Simulation summary

1. LaNiGaGe$_2$ (Imm2, no. 44): r²SCAN volume 18.7 Å³ per atom
2. CsCu$_5$TeSe$_2$ (Pm, no. 6): r²SCAN net magnetic moment 0.00 μB per atom
3. Sr$_8$Mn$_8$O$_{21}$ (P2/m, no. 10): r2SCANh formation energy -2.60 eV per atom
4. La$_3$SbSe$_3$ (Cc, no. 9): r2SCAN+rVV10 net magnetic moment 0.00 μB per atom
5. CoPtGa$_3$ (P3m1, no. 156): the learned potential PET-OMATPES, at its own relaxed structure and not DFT's volume in a learned potential, at its own relaxed structure 14.83 Å³ per atom, formation energy in a learned potential, at its own relaxed structures -0.420 eV per atom, energy above rivals in a learned potential, at its own relaxed structures 43 meV per atom
6. Sc2O3 (P-3m1), no spin: HSE06+D3 calculated band gap 5.23 eV [expt.: Sc2O3 (cubic, Ia-3): band gap = 6.0 eV]
7. GdPt$_3$ (P6$_3$/mmc, no. 194): r²SCAN largest atomic moment 7.01 μB, magnetisation 0.00 T, size of the spin polarisation at Fermi level 2 %, lead of parallel spins over the best other order -3 meV per magnetic atom
8. LiMoO$_2$ (C2/m, no. 12): r2SCAN+U magnetisation 0.00 T, lead of parallel spins over the best other order -220 meV per magnetic atom
9. WSe2 with 30% WS2, doped with 10^19.7 cm⁻³ Ta, grown at 950 °C with anion share 0.7: our DFT code (r2SCAN) log10 of the holes per cm³ 19.51, supersaturation -0.654 eV
10. LiInSiO$_4$ olivine: r2SCAN+rVV10 density-of-states mass of the electrons 0.42 mₑ, electron mass in the lightest direction 0.38 mₑ, electron mass in the heaviest direction 0.51 mₑ, electrons' distance to the next band at their edge 1.75 eV, density-of-states mass of the holes 8.59 mₑ, hole mass in the lightest direction 1.47 mₑ
11. AcPo (Fm$\bar{3}$m, no. 225): PBE calculated band gap 0.00 eV
12. TmCuTe$_2$ (P3m1, no. 156): HSE06 (remark: 4f levels left out) calculated band gap 1.17 eV
13. NC-Si-NH-Si-PH$_2$ dimer configuration (strain ε = −1%): VASP (PBE, half hole) Si 2p shift of the right atom 0.68 eV
14. Pa$_3$In (I4/mmm, no. 139): r2SCAN+rVV10 net magnetic moment 0.00 μB per atom
15. CdBeSi2Se6 (C222): r2SCAN+rVV10 density 4.59 g/cm³, cohesive energy 3.71 eV/atom
16. CaNi$_3$ (R$\bar{3}$m, no. 166): r²SCAN density 6.33 g/cm³, energy above competing phases -4 meV/atom, cohesive energy 4.13 eV/atom, states at Fermi level 0.69 per eV per atom
17. Pd5P (Cmcm): r²SCAN formation energy -0.33 eV per atom
18. Pa$_2$Sb (I4/mmm, no. 139), (001) face: r²SCAN work function 3.31 eV
19. BaLaNi2C4 (Amm2), (100) surface, no spin: r²SCAN work function 2.42 eV
20. Cs$_2$TiF$_6$ (P$\bar{3}$m1, no. 164): r²SCAN electronic permittivity by r2SCAN 2.36
21. Mo$_5$B$_2$Sb (I4/mcm, no. 140): r2SCAN+rVV10 formation energy -0.12 eV per atom
22. TlAsF$_6$ (R$\bar{3}$, no. 148): r²SCAN density 5.39 g/cm³, energy above competing phases -175 meV/atom, cohesive energy 3.61 eV/atom
23. ThSbTe (P4/nmm, no. 129): r2SCAN+rVV10 density 8.93 g/cm³, cohesive energy 5.11 eV/atom, states at Fermi level 0.414 per eV per atom
24. Ni2IrPt2 (I4mm): r²SCAN density 17.43 g/cm³, energy above competing phases 61 meV/atom, cohesive energy 5.60 eV/atom, states at Fermi level 0.92 per eV per atom